At the rev-vdW-DF2 level, the SnSSe-on-ZrSe2 bilayer with the SnSSe layer ordered S-Sn-Se upward, in the intermediate stacking midway between AbC AbC and AbC BcA (bottom-up stacking notation, uppercase anions, strained into a commensurate 1×1 cell) (remark: not checked against measurements; rough, as the gap is nearly or fully closed; sensitive to the choice of valence shells) shows a ΔE relative to AbC AbC stacking of 32.14 meV per unit cell and an interlayer distance between facing atomic planes of 3.065 Å.